Q: What does PET-OMAD-S (machine-learned potential) give for a (11-20) slab of CaLa2Ir (space group R-3m) (d_slab = 6.2 Å)?
A: The E_surf is 0.78 J m-2.

Task: estimate the r²SCAN result for substitutional carbon on the nitrogen site (next to 6 In) in YIn3N4 (space group Pm-3m) (dopant: C, 12.5%).
Answer: lattice constant a 4.751 angstrom, avg. dopant–NN distance (6 neighbors) 2.369 angstrom and relative change in volume per atom 1.222 %

Task: estimate the r²SCAN-L result for the (110) surface of MgSc2Zn (space group P4mm) (6.6 Å film).
Answer: DOS within ~0.2 eV of EF 1.132 states/eV per atom

Q: What does r²SCAN give for substitutional tungsten on the vanadium site in tetragonal VIr (site fraction 1/16)?
A: The lattice constant a is 2.739 angstrom, the unit-cell parameter c is 3.661 angstrom, the avg. dopant–NN distance (12 neighbors) is 2.704 angstrom and the relative change in volume per atom is 0.648 %.

Task: estimate the r²SCAN+SOC result for a neutral yttrium vacancy (16-fold site) in Y3RhSi3 (space group P-1) (simulation box of 28 atoms).
Answer: DOS within ~0.4 eV of EF 0.557 states/eV per atom

Q: What does HSE give for Al2NP (space group Pmn2_1)?
A: The calculated widest DOS gap near the Fermi level EF is 1.032 eV and the calculated E_LUMO − E_HOMO is 1.032 eV.

Q: What does rVV10 give for an ultrathin sheet of ZrSSe (space group P2/m) (number of layers: 2)?
A: The valence band maximum below the vacuum level is 5.98 eV.

Task: estimate the r²SCAN result for the (100) surface of YRh2Zn4 (space group P42/mnm) (11.0 Å film).
Answer: workfunction 4.10 eV

Task: estimate the SG4 result for substitutional arsenic on the lead site in Yb2Au2Pb (space group P4/mbm) (site fraction 1/6).
Answer: DOS within ~0.4 eV of EF 0.385 states/eV per atom

Task: estimate the GGA-PBEsol result for a (100) slab of CrB-type YGe (d_slab = 6.4 Å).
Answer: E_surf 1.69 J m-2

Task: estimate the M08-HX result for In substituting for Fe in Rb2FeSe2O6 (space group R-3m) (1 in 4) (remark: doubtful).
Answer: calculated widest DOS gap near the Fermi level EF 5.254 eV

Task: estimate the GW (G0W0@HSE06) result for an ultrathin sheet of ordered InTe0.5Se0.5 (space group P-3m1) (1L nanosheet).
Answer: calculated direct gap Eg,dir 2.635 eV

Q: What does PET-MAD-S 1.6 (machine-learned potential) give for W2MoN3 (space group P-6m2) (remark: without LO-TO splitting)?
A: The highest phonon wavenumber at q = 0 (without LO–TO splitting) is 479 cm⁻¹.

Task: estimate the r²SCAN-L result for PuRh3 (space group Pm-3m).
Answer: DOS within ~0.4 eV of EF 2.703 states/eV per atom

Q: What does WC give for Zn3Al3Ga2 (space group R-3m)?
A: The formation energy per atom is 0.04 eV per atom.

Q: What does PBEsol+D4 give for a neutral gallium-on-antimony antisite (next to 1 Al and 3 Ga) in Ga4Al2P3Sb3 (space group Pm) (24-atom supercell, referenced to the pure elements) (remark: doubtful)?
A: The formation energy E_f is 0.75 eV.

Task: estimate the WC result for a neutral titanium vacancy in TiPtAl (space group P6_3/mmc) (simulation box of 36 atoms).
Answer: DOS within ~0.4 eV of EF 0.742 states/eV per atom

Q: What does r²SCAN give for Cl substituting for O (6-fold site) in Ba3LaRu2O9 (space group P63/mmc) (1 in 18)?
A: The lattice constant a is 6.036 angstrom, the unit-cell parameter c is 14.78 angstrom, the avg. dopant–NN distance (2 neighbors) is 2.497 angstrom and the relative change in volume per atom is 2.327 %.

Task: estimate the GGA-PBEsol result for substitutional lead on the silicon site in Fe5Si (space group P4/mmm) (site fraction 1/4).
Answer: lattice constant a 2.859 angstrom, unit-cell parameter c 8.244 angstrom, avg. dopant–NN distance (8 neighbors) 2.553 angstrom and relative change in volume per atom 5.150 %

Task: estimate the r²SCAN result for a neutral native aluminum interstitial in Zn13Al2 (space group R-3m) (simulation box of 30 atoms).
Answer: DOS within ~0.4 eV of EF 0.225 states/eV per atom

Q: What does LDA (VWN) give for rock-salt ScS (space group Fm-3m)?
A: The DOS within ~0.4 eV of EF is 0.566 states/eV per atom.

Q: What does HSE give for an ultrathin sheet of BSe?
A: The EA is 2.43 eV.

Q: What does r²SCAN give for La6PtSe5 (space group C2/m)?
A: The smallest interatomic separation is 2.972 angstrom.

Task: estimate the r²SCAN result for Te substituting for As in Sc4PAsSb2 (space group P2/m) (1 in 4).
Answer: DOS within ~0.4 eV of EF 0.208 states/eV per atom

Task: estimate the PET-OMAD-S (machine-learned potential) result for substitutional tantalum on the tungsten site in ScWF6 (space group Fm-3m) (site fraction 1/4).
Answer: energy of substitution -3.17 eV

Task: estimate the GGA-PBEsol result for SrLa2 (space group P-3m1).
Answer: volume per atom 39.2 Å^3/atom

Q: What does mBJ give for VPO5 (space group P4/nmm)?
A: The calculated Eg is 2.32 eV.

Task: estimate the LDA result for substitutional titanium on the indium site in ordered In0.5Ga0.5AlO3 (space group R-3) (site fraction 1/4).
Answer: calculated widest DOS gap near the Fermi level EF 3.394 eV and calculated E_LUMO − E_HOMO 0.000 eV

Q: What does r²SCAN+D3(BJ)-ATM give for Ta4GaAlC2 (space group P-6m2)?
A: The formation energy per atom is -0.62 eV per atom.

Q: What does r²SCAN give for HfAuN (space group I4/mmm)?
A: The lattice constant a is 3.861 angstrom, the unit-cell parameter c is 12.93 angstrom, the mass per unit volume is 13.42 g/cm^3, the ⟨dNN⟩ is 2.320 angstrom and the smallest interatomic separation is 2.115 angstrom.

Task: estimate the PET-OMat-S (machine-learned potential) result for a neutral zinc vacancy (site 1 of 2) in ordered Cd0.4Hg0.2Zn0.4S (space group Cm) (30-atom supercell, referenced to the pure elements).
Answer: formation energy E_f 3.99 eV

Q: What does r²SCAN+SOC give for a neutral Sn vacancy in Mg4Au2Sn (space group R-3m) (28-atom cell, from the pure elements)?
A: The formation energy E_f is 0.18 eV.